Computed values

| compound | case | method | remark | thermodynamic threshold energy at 0 K [eV] |
|---|---|---|---|---|
| gas-phase ion-pair formation e⁻ + WO2(OMe) → WO2⁻ + OCH3⁺ (rearranged) + e⁻ | - | CCSD(T)//ωB97X-D3(BJ) | not checked against measurements; spin-contaminated | 9.92 |
| electron-impact fragmentation of Co(CO)2(NO)(NH3) gas into the positive ion Co(CO)2(NH3)⁺ and the negative ion NO⁻ | - | PBE0-D3(BJ)//ωB97X-D3(BJ) | not checked against measurements | 7.63 |
| gas-phase reaction of Ca(O2CH) with a free electron to produce Ca and the O2CH⁻ anion | - | B2GP-PLYP-D3(BJ)//ωB97X-D3(BJ) | not checked against measurements | 1.19 |
| polar dissociation of an isolated IrF(CO)3 molecule to Ir(CO)3⁺ and F⁻ by electron impact | - | B2GP-PLYP-D3(BJ)//ωB97X-D3(BJ) | not checked against measurements | 9.03 |
| gas-phase dissociative electron attachment e⁻ + Ir(allyl)(CO)2 → Ir(CO)2 + allyl⁻ | - | ωB97M-V//ωB97X-D3(BJ) | not checked against measurements | 2.87 |
| gas-phase dissociative ionization e⁻ + c-C4F8 → c-C4F7 + F⁺ + 2 e⁻ | parent molecule: octafluorocyclobutane | PBE0-D3(BJ)//ωB97X-D3(BJ) | - | 22.10 |
| electron-attachment-induced cleavage of vapor-phase GaHI into neutral GaI and the atomic hydrogen anion | - | CCSD(T)//ωB97X-D3(BJ) | not checked against measurements | 0.31 |
| the gas-phase dissociative electron attachment e⁻ + AlClBr2 → AlBr2⁻ + Cl | - | PBE0-D3(BJ)//ωB97X-D3(BJ) | not checked against measurements | 2.37 |
| polar dissociation of an isolated WOS2 molecule to WS2⁺ and O⁻ by electron impact | - | CCSD(T)//ωB97X-D3(BJ) | not checked against measurements; some of this molecule's thresholds have a large triples correction | 13.11 |
| the gas-phase ion-pair formation e⁻ + ZrF(NH2) → Zr(NH2)⁺ + F⁻ + e⁻ | - | B2GP-PLYP-D3(BJ)//ωB97X-D3(BJ) | not checked against measurements; a ground state's spin is unsure | 9.33 |
| gas-phase ion-pair formation e⁻ + AlH(NMe3) → AlH⁻ + NMe3⁺ + e⁻ | - | ωB97M-V//ωB97X-D3(BJ) | not checked against measurements | 8.34 |
| gas-phase dissociative electron attachment e⁻ + ScCl2(OEt) → ScCl2 + OEt⁻ | - | ωB97M-V//ωB97X-D3(BJ) | not checked against measurements; unsure, as CCSD(T) disagrees | 3.41 |
| Cl-atom loss on electron ionization of gaseous GaCl(OH)2 (products: Ga(OH)2⁺ + Cl + 2 e⁻) | - | r2SCAN-D4//ωB97X-D3(BJ) | not checked against measurements | 12.12 |
| the gas-phase dissociative ionization e⁻ + CF2=CFCH=CH2 → C2F3 + C2H3⁺ + 2 e⁻ | parent molecule: 1,1,2-trifluoro-1,3-butadiene | B2GP-PLYP-D3(BJ)//ωB97X-D3(BJ) | this method's mean absolute error is over its lab check's limit | 13.92 |
| the gas-phase dissociative electron attachment e⁻ + SiClBr2 → SiBr2 + Cl⁻ | - | r2SCAN-D4//ωB97X-D3(BJ) | not checked against measurements | -0.43 |
| electron-attachment-induced cleavage of vapor-phase IrHCl2 into neutral IrCl2 and the atomic hydrogen anion | - | ωB97M-V//ωB97X-D3(BJ) | not checked against measurements | 1.85 |